Computed values

crystal; case; theory; remark; bond dissociation energy at 0 K [eV]
unimolecular decomposition of SiCl3Br(g) to SiCl2Br(g) and Cl(g); -; r²SCAN-D4//ωB97X-D3(BJ); not checked against measurements; 4.47
the gas-phase dissociation CF3CF=CHF → CF3CFCH + F; parent molecule: (Z)-1,2,3,3,3-pentafluoropropene; r²SCAN-D4//ωB97X-D3(BJ); not checked against measurements; 5.10
the gas-phase dissociation HfCl4(NMe3) → HfCl4 + NMe3; -; ωB97M-V//ωB97X-D3(BJ); not checked against measurements; 1.11
unimolecular decomposition of ScF2(g) to ScF(g) and F(g); -; r²SCAN-D4//ωB97X-D3(BJ); not checked against measurements; 6.60
gas-phase dissociation WPhF5 → WF5 + Ph; -; B2GP-PLYP-D3(BJ)//ωB97X-D3(BJ); not checked against measurements; 2.68
gas-phase dissociation SnMeF → SnMe + F; -; r²SCAN-D4//ωB97X-D3(BJ); not checked against measurements; 5.10
unimolecular decomposition of SiH2Cl(g) to SiH2(g) and Cl(g); -; CCSD(T)//ωB97X-D3(BJ); not checked against measurements; 3.63
unimolecular decomposition of CF3CH2CH3(g) to CH3CH2CF2(g) and F(g); parent molecule: 1,1,1-trifluoropropane; r²SCAN-D4//ωB97X-D3(BJ); not checked against measurements; 5.30
bond breaking in a free CuBr molecule to give neutral Cu and Br atoms; -; B2GP-PLYP-D3(BJ)//ωB97X-D3(BJ); "not checked against measurements; includes a large, rough spin-orbit shift"; 3.21
GeH2 + GeH3 dissociation channel of the isolated GeH2(GeH3) molecule; -; PBE0-D3(BJ)//ωB97X-D3(BJ); not checked against measurements; 2.02
gas-phase dissociation GaMe3(PH3) → GaMe2(PH3) + CH3; -; ωB97M-V//ωB97X-D3(BJ); not checked against measurements; 3.27
the gas-phase dissociation CH2I → CH2 + I; -; CCSD(T)//ωB97X-D3(BJ); not checked against measurements; 2.74